First-principles data

diamond cubic silicon in Fd-3m, B at an interstitial site, defect charge of +1 by r2SCAN + T-matrix (remark: not checked against measurements) → phonon-scattering resonance frequency f_res 7.5 THz